Ag2MoO4 (Fd-3m): theory against experiment

### Formation energy
| source | value | notes |
|---|---|---|
| r²SCAN+D4 | -1.341 eV/atom | calculated |
| r2SCAN | -1.314 eV/atom | calculated |
| LDA | -1.308 eV/atom | calculated |
| PBEsol | -1.146 eV/atom | calculated |
| PBE0 | -1.187 eV/atom | calculated |
| HSE06 | -1.175 eV/atom | calculated |
| RPBE | -1.106 eV/atom | calculated |
| HSEsol | -1.166 eV/atom | calculated |
| revTPSS | -1.045 eV/atom | calculated |
| B3LYP | -1.359 eV/atom | calculated |
| r²SCAN0 | -1.294 eV/atom | calculated |
| PBE | -1.168 eV/atom | calculated |
| SCAN | -1.303 eV/atom | calculated |
| r²SCAN+U | -1.232 eV/atom | calculated |
| expt. | -840.6 kJ/mol, or -1.245 eV/atom | formation enthalpy, 298.15 K |
| expt. | -200.4 kcal/mol, or -1.241 eV/atom | formation enthalpy |
| expt. | -206.6 kcal/mol, or -1.28 eV/atom | formation enthalpy, 298 K |